DFT results

PBEsol0 predicts that Sr<sub>4</sub>SnS<sub>5</sub> (R-3m, No. 166) has a compression modulus of 57 GPa.

PET-OMat-S (machine-learned potential) predicts that PdAuIn<sub>2</sub> (P-3m1, No. 164) has a compression modulus of 71 GPa.